When Y2Ru3RhSi4 (space group P-4m2) is calculated with r2SCAN, the modulus of elasticity in shear is 92.9 GPa, the Young's modulus is 234 GPa, the ν is 0.26, the volumetric mass density is 7.02 g/cm^3, the B is 160 GPa and the universal anisotropy index (5G_V/G_R + K_V/K_R − 6) is 0.18.
When Li4MgN3H3 (space group Imm2) is calculated with r2SCAN, the effective mass of holes in the a direction is 0.48 m_0, the m*_h,∥c is 1.4 m_0 and the hole effective mass along b is 7.6 m_0.
We ran r2SCAN+rVV10 on Cs2PtBr2Cl2 (space group Pmm2) and found that its m_e* along b is 0.66 m_0, its electron effective mass along c is 0.69 m_0 and its effective mass of electrons along the crystallographic a axis is 15 m_0.
We ran r2SCAN on Y2HfZn6 (space group P6/mmm) and found that its per-atom electron population of the occupied Y(4d) states is 2.7, its occupied Y 4d band center relative to the Fermi level is -2.01 eV, its per-atom electron population of the occupied Hf(5d) states is 3.6, its occupied Hf 5d band center relative to the Fermi level is -1.78 eV, its per-atom electron population of the occupied Zn(3d) states is 9.9 and its occupied Zn 3d band center relative to the Fermi level is -7.28 eV.